First-principles data

compound; symmetry; method; result
ThHfN2; R-3m; G0W0 from r2SCAN; "G0W0 quasiparticle lifetime of electrons 2 eV above the Fermi level 8.2 fs; electron IMFP at 2 eV (G0W0) 4.5 nm; electron IMFP at 5 eV (G0W0) 0.7 nm; hot-hole lifetime at 2 eV (G0W0) 4.3 fs; hole IMFP at 2 eV (G0W0) 3.0 nm"
BaTe₃O₇; P2₁/c; hybrid DFT (HSE06); ΔHf -1.42 eV/atom
Zr₃FeCo₈; P4̄m2; DFT (r2SCAN); net magnetic moment μ 1.06 Bohr magnetons per atom
NaRh₆Sb₄; P6̄m2; r2SCAN+rVV10; "mass per unit volume 9.60 g/cc; decomposition energy (negative if stable) -19 meV atom⁻¹; cohesive energy Ec 4.78 eV/atom; total DOS at the Fermi energy 0.51 per eV per atom"